Computed values

Formula	Method	Remark	Result
CdSe(0001) with a Zr3Cu4Si2 overlayer	r2SCAN with HSE06 band edges	this method failed its lab check	Schottky barrier height for electrons -0.43 eV; Schottky barrier height for holes 1.85 eV
Cu(111)/anatase-type TiO2(101) interface	r2SCAN+rVV10 with HSE06 band edges	-	Schottky barrier height for electrons 0.21 eV
Si(001) with a BaSi6 overlayer, with Er segregated at the interface	r2SCAN with HSE06 band edges	this method failed its lab check; 4f levels left out	Schottky barrier height for electrons 0.15 eV; Schottky barrier height for holes 0.97 eV
CuSe2(010) [Pnnm]/Ta2O5(100) [C2/c]	r2SCAN+rVV10 with HSE06 band edges	this method failed a lab check: a barrier's change between two metals on one substrate	Schottky barrier height for electrons 1.40 eV; Schottky barrier height for holes 3.29 eV
AlGaN2(000-1) with a WIr overlayer	r2SCAN with HSE06 band edges	this method failed its lab check	Schottky barrier height for electrons 1.88 eV; Schottky barrier height for holes 2.30 eV
Si(111) with a Co2Si overlayer, with Cl segregated at the interface	r2SCAN with HSE06 band edges	this method failed its lab check	Schottky barrier height for electrons 0.65 eV; Schottky barrier height for holes 0.47 eV
RuAl(110)/baddeleyite-type HfO2(111) interface	r2SCAN+rVV10 with HSE06 band edges	-	Schottky barrier height for electrons 2.03 eV
β-Ga2O3(001) with a Ti5Ge3 overlayer	r2SCAN with HSE06 band edges	this method failed its lab check	Schottky barrier height for electrons -0.04 eV; Schottky barrier height for holes 4.22 eV